First-principles data

DD-PBE0 on HSE06 geometries predicts that the v_N-Sc_Al associate in w-AlN (charge -1, spin 1, about Cs symmetry, nucleus: Al with 4 N at 1.86 to 1.90 Å, 5.3 Å from the atom with the most spin, mean of 2 alike) (remark: the isotropic part lacks core polarization) has an a_iso(²⁷Al) of 13.1 MHz and an axial part b of the aluminum-27 hyperfine interaction (A∥ = A_iso + 2b) of 0.90 MHz.
HSE06 predicts that La on Al's site next to a vacancy of O in alpha-Al2O3 [R-3c] (charge -1, spin 1/2, about C1 symmetry, nucleus: Al with 5 O at 1.82 to 2.06 Å, 2.76 Å from the atom with the most spin) (remark: the isotropic part lacks core polarization) has an a_iso(²⁷Al) of 643 MHz and an axial part b of the aluminum-27 hyperfine interaction (A∥ = A_iso + 2b) of 28.1 MHz.